First-principles data

CaCu₂O₄ (space group I4₁/a, No. 88) by r2SCAN shifted to the HSE06 gap => refractive index for 589 nm light polarised normal to the c axis 2.64, refractive index along the c axis at 589 nm 3.37